We ran r²SCAN on r²SCAN+rVV10 geometries on an N atom (in a molecule with no bond to the surface; bonded to 2 C; accepting an H bond from O) of intact adsorbed imidazole on α-cristobalite SiO$_2$(101) surface with 4.9 single silanol groups per nm² (coverage 0.61 per nm²) and found that its ground-state QTAIM charge of N is -1.31 e, its atoms-in-molecules (AIM) charge on N with the core vacancy present and its charge counted is -1.15 e and its extra electrons in the adsorbate's Bader volumes with the core hole relative to the ground state (overestimate of charge transfer) is 0.11.
We ran ωB97M-V/SMD//B3LYP-D4 on aqueous-phase Si(NH$_2$)$_3$-N(SiH$_3$)$_2$ (before any attack on the bond shown by the dash) and found that its Si-N Wiberg bond order (bond to the leaving group) is 0.69, its IAO charge on the central Si atom is 1.73 e, its partial charge on the leaving nitrogen from intrinsic atomic orbital analysis is -1.33 e, its highest occupied orbital eigenvalue ε$_H$ is -9.353 eV and its ε$_{LUMO}$ (orbital may be diffuse) is 0.843 eV.
We ran HSE06 on r²SCAN geometries on an In atom (neighbours O at 2.11, 2.14, 2.16, 2.21, 2.27 and 2.29 Å; nearest metal Zn at 2.85 Å; 3.87 Å from the defect) at interstitial H (charge 0; as H on metal; nearest metals Zn at 1.7 Å, Zn at 2.3 Å, In at 2.7 Å, Ga at 2.7 Å and Zn at 3.0 Å) in amorphous multicomponent oxide with In, Ga and Zn cations in a mole ratio of 1:1:2 (remark: a learned potential made the glass; this method's Ga and In couplings were 30 to 70% too small in two measured radicals; the isotropic part lacks core polarization; this form is never the stable one in HSE06) and found that its isotropic hyperfine constant A$_{iso}$ of ¹¹⁵In is -23.1 MHz, its weakest principal hyperfine coupling to the indium-115 nucleus is -21.7 MHz, its intermediate-magnitude principal value of the ¹¹⁵In hyperfine tensor is -23.5 MHz and its largest-magnitude eigenvalue of the In-115 hyperfine matrix is -24.0 MHz.
When the etch step NF3(g) → F (on 1 Si) + NF2 (near the surface, with no covalent bond to it) (NF3 breaking its N-F bond) on clean (111)-oriented CoSi$_2$ surface terminating in a silicon–cobalt–silicon triple layer (1.10 nm² cell) is calculated with RPBE//r²SCAN+rVV10 (remark: not checked against measurements), the adsorption energy E$_{ads}$ prior to reaction, with negative values for exothermic adsorption is 0.07 eV.
We ran r²SCAN+rVV10 on the reaction Sr* + pyridine(g) → Sr(py)* (py = pyridine) at a top Sr atom (originally bonded to 7 F) on SrF$_2$ (111) surface (1.29 nm² cell) (remark: not checked against measurements) and found that its ΔE$_{rxn}$ for the ligand-uptake step is -0.61 eV.
When gaseous TiCl2(OMe)2 (name: dichlorodimethoxotitanium) is calculated with r²SCAN-D4//ωB97X-D3(BJ) (remark: not checked against measurements), the vertical IE is 9.96 eV, the adiabatic ionization potential is 9.69 eV, the vertical electron affinity is 0.48 eV, the EA (adiabatic) is 1.24 eV and the E(neutral) − E(anion) at the anion's equilibrium geometry is 1.77 eV.
We ran r²SCAN-D4/SMD//B3LYP-D4 on H$_2$O$_2$(aq) + Ga(OH)$_2$(OGaF(OH)(H$_2$O))(H$_2$O)(aq) → GaF(OH)(OOH)(H$_2$O)(aq) + Ga(OH)$_3$(H$_2$O)(aq) (undissociated molecules at 1 mol/L in pure water, no explicit solvent) (remark: checked against only a few measurements) and found that its ΔG$_{rxn}$ at 25 °C is 50.8 kJ/mol.
When an O atom (bonded to H and C, and to Hf of the surface; donating an H bond to O) of intact adsorbed MeOH on bare ($\bar{1}$11) surface of monoclinic HfO$_2$ (coverage 0.76 per nm²) is calculated with r²SCAN ΔSCF on r²SCAN+rVV10 geometries (remark: its lab check passed, but had no case like this), the O 1s BE (vs. E$_{vac}$ of the adsorbate-free surface, one-point calibration to experiment) is 537.89 eV, the O 1s CLS relative to the substrate component is 2.40 eV, the initial-state component of the O 1s binding energy shift with respect to the substrate line is 1.11 eV and the core-hole screening contribution to the O 1s BE shift relative to the substrate signal is 1.29 eV.
When the reaction Si-C + HF → Si-F + H-C of one molecule with one Si-C bond in a-SiCN:H (21 at.% H, Si$_{46}$N$_{32}$C$_{26}$H$_{28}$) (at one 1.91 Å bond picked for a low product, with the attacked Si bonded to 2 N and 2 C, and the leaving C to 1 H and 3 Si at angles of 84°, 114° and 122° to the bond) is calculated with rev-vdW-DF2 on r²SCAN+rVV10 geometries (remark: the same calculation in r2SCAN+rVV10 missed its lab check on reaction energies; the glass is a bond-switching model; this glass's gap and easiest reactions may be those of defects), the energy of reaction from the separated gas molecule and glass, negative when energetically favored is -2.10 eV.
We ran harmonic transition-state theory on optB88-vdW//rev-vdW-DF2 on splitting of Al(CH$_3$)ClF* into AlClF* + CH$_3$* on the mixed aluminum/rhodium-terminated RhAl(110) surface (remark: the same calculation in rev-vdW-DF2 missed its lab check on barriers) and found that its decadic logarithm of the forward rate coefficient in s⁻¹ at 200 °C is 8.4, its decadic logarithm of the forward rate coefficient in s⁻¹ at 300 °C is 9.1, its decadic logarithm of the forward rate coefficient in s⁻¹ at 400 °C is 9.5, its log₁₀(k_−1/s⁻¹), reverse step, per site with θ = 1 for each reacting adsorbate, T = 300 °C is 10.6 and its log10 of the probability of reaction per surface impingement from the gas at 300 °C is 0.0.
We ran PBEsol on HSE06 geometries on interstitial Os in diamond cubic Si (space group Fd-3m) (charge -1, spin 1/2, about D2d symmetry, nucleus: Si with 4 Si at 2.30 to 2.35 Å, 4.77 Å from the atom with the most spin, mean of 4 alike) and found that its atomic spin population (Voronoi partitioning) is 0.006 electrons.
We ran r2SCAN on a Ga atom (bonded to 4 O at 1.83 to 1.87 Å) in a-Ga-Zn-O (cation ratio Ga:Zn = 2:1) (defect-free, quenched sample 1) (remark: such values missed their lab check; a learned potential made the glass) and found that its quadrupole interaction constant C_Q of the ⁷¹Ga nucleus is -15.6 MHz and its η (EFG) is 0.12.
When the dissociation of adsorbed CH$_4$ into adsorbed CH$_3$ and H on I-precovered Ru(0001) (5.9 I atoms per nm²) (1.02 nm² cell) is calculated with optB88-vdW//rev-vdW-DF2 (remark: not checked against measurements), the Δ$_r$E for separately adsorbed species is 0.36 eV.
When the band of the bend of OH bonded to three Al (the lower in wavenumber of 2 such; 7 modes per cell) on chlorinated α-Al2O3(0001), with 5.1 terminal Cl and 5.1 bridging OH per nm² (1.4 nm² cell) is calculated with PBEsol (remark: such values missed their lab check in r2SCAN+rVV10; less sure, as it couples to atoms that were held), the intensity-weighted band centre (harmonic) is 671 cm⁻¹.
When a pair made of a vacancy on the silicon sublattice and phosphorus substituting for silicon in 4H-SiC (4H polytype, charge -2, spin 1/2, on the hexagonal site of Si and the quasi-cubic site of Si, about C1 symmetry, nucleus: Si with 4 C at 1.83 to 1.91 Å, 1.83 Å from the atom with the most spin, the lower in isotropic coupling's size of 2 such) is calculated with HSE06, the atomic spin population (Voronoi partitioning) is 0.005 electrons, the atomic s spin population ρ$_s$ (PAW sphere) is -0.003 electrons, the p-projected spin magnetization within the atom's PAW sphere is -0.008 electrons and the d-projected spin magnetization within the atom's PAW sphere is 0.010 electrons.
When single Cu atom on freestanding pristine monolayer PtSe$_2$ in the 1T phase (at the transition state for passing through) is calculated with r²SCAN+rVV10, the distortion energy of the sheet is 3.59 eV.
When the aqueous-phase oxidation of Al(OH)$_2$(H$_2$O)-SbH$_2$ (a model cluster for AlSb) with H$_2$O$_2$ at the Al-Sb bond (3 further explicit waters, etchant at 1 mol/L, multistep oxidation) is calculated with ωB97M-V/C-PCM//B3LYP-D4 (remark: this method missed its lab check; the change with temperature is unreliable; the metal has fewer neighbors than in many solids, so may react far more easily than its film; the metal may hold too few waters; ωB97M-V's barriers on metals are below measured ones), the log10 of the reaction rate per bond in 1/s from the Eyring equation at 80 °C with 1 M etchant is 4.2.
When a single Mo adatom on W(110) with Bi in a quarter of its top layer is calculated with r²SCAN+rVV10 (remark: not checked against measurements; the search for paths was incomplete; the adatom is metastable, as it's lower once it enters or rearranges the surface; it may sink or react before it hops; a saddle lies slightly off the traced path; the added element's arrangement is assumed), the E$_{exch}$, barrier for swapping with a top-layer atom is 0.701 eV.
We ran r²SCAN+rVV10//rev-vdW-DF2 on (10$\bar{1}$1)-oriented, nitrogen-terminated epsilon-phase TaN with an atomic carbon overlayer (1.12 nm² cell) (remark: not checked against measurements; lies above a mixture of thinner and denser layers in rev-vdW-DF2) and found that its ΔE$_f$ per adsorbate at 4.5 nm^-2 vs. CH$_4$(g) and H$_2$(g), mean is 2.35 eV and its ΔE$_f$ per adsorbate at 5.4 nm^-2 vs. CH$_4$(g) and H$_2$(g), mean is 2.56 eV.
We ran PBEsol with a finer k-mesh on r²SCAN+rVV10 geometries on a shorted capacitor of tetragonal (P4mm) PbZr0.5Ti0.5O3 (001) between RuO2-ended SrRuO3(001) electrodes (17 cation planes thick, ending in PbO, ordered alloy, cubic perovskite SrRuO3 strained to fit the film, abrupt single-domain model) (remark: the same calculation in r2SCAN+rVV10 missed its lab check; sensitive to spin; includes any change in the interface's bonding) and found that its ferroelectric modulation of the electron barrier height (polarisation away from minus towards the electrode) is 1.06 eV.
When an O atom (bonded to 4 Zn at 1.88 to 2.11 Å) in a-Ga-Zn-O (cation ratio Ga:Zn = 1:5) (defect-free, quenched sample 2) is calculated with LAK on r²SCAN geometries (remark: such values missed their lab check; a learned potential made the glass; the sign means little, as η is near 1), the ¹⁷O quadrupolar coupling constant C_Q is 1.98 MHz.
When thermal ALD of TiSi2 on Si-terminated C54-TiSi2(111) from TiCpCl3, then Si2H6 (doses: 10 Pa for 2 s then 100 Pa for 10 s, with 5 s purges) is calculated with a mean-field microkinetic model on rev-vdW-DF2 (worse than guessing on published processes) (remark: this model missed its lab check; the model has no sink for the precursor's carbon, so any that stays limits growth; saturation is unsure, as dense layers rebuild the surface; no growth of TiSi2, with solid SiC favoured; that may be false, as this functional puts deposition too far uphill; not yet steady), the net GPC (Si, 400 °C) is 0.011 atoms/nm² and the net GPC (Ti, 400 °C) is 0.0057 atoms/nm².
When a Ga atom (with a share of the trapped electrons; neighbours O at 1.89, 1.89 and 2.02 Å; nearest metal Zn at 2.38 Å; 1.96 Å from the defect) at an O vacancy (charge 0; the missing O was bonded to 1 In, 1 Ga and 2 Zn; nearest metals Zn at 1.5 Å, Ga at 2.0 Å, Zn at 2.3 Å, In at 2.9 Å and Ga at 3.3 Å) in amorphous InGaZnO$_4$ is calculated with LAK ΔSCF on r²SCAN geometries (remark: not checked against measurements; a learned potential made the glass), the Ga 2p core-level shift (CLS) from the mean Ga binding energy in the pristine film is -0.67 eV.
We ran rev-vdW-DF2 on TiCp(NH)Cl3 adsorbed on N/Ti-terminated TiN(100) (remark: this method missed its lab check) and found that its formation energy relative to Ti(s), CH$_4$(g), HCl(g), NH$_3$(g) and H$_2$(g) is -1.87 eV.